{"compound": "InGaZnO4 in a low-density amorphous state at 5.53 g/cm³", "system": "Zn atom (bonded to 4 O at 1.84 to 2.15 Å), defect-free, quenched sample 3", "method": "r2SCAN with semicore states", "remark": "such values missed their lab check; a learned potential made the glass", "electric quadrupole interaction constant C_Q(⁶⁷Zn) [MHz]": -37.3}